According to RPBE on rescaled r²SCAN geometries, a free-standing 1.78 nm thick (110) film of ZrN (Fm-3m) (11 atomic layers) (remark: not checked against measurements) has an energy per atom relative to the bulk crystal at 0 K of 0.201 eV atom⁻¹ and an excess energy per unit nominal surface area at 0 K of 2.36 J/m2.

According to DFT-PBEsol, Sc/V co-doped tetragonal HfO2 (P42/nmc) with 9.38% Sc and 9.38% V on the cation sites (fully relaxed, single Hf26Sc3V3O64 SQS) (remark: not checked against measurements; the tetragonal cell is distorted, and is tetragonal only on average) has a min(apc, bpc, cpc) of 5.012 Å, an intermediate axis length of the pseudocubic unit cell of 5.063 Å and a longest edge of the pseudocubic cell of 5.185 Å.